Simulation summary

* Si3C (P3m1), at p = 10 GPa: HSE06 DOS near EF (about ±0.2 eV) 0.181 states/eV per atom, average vF 5.937 10⁵ m/s
* scandium oxide Sc6O (P-31m), at p = 2 GPa: SCAN+rVV10 DOS near EF (about ±0.2 eV) 1.394 states/eV per atom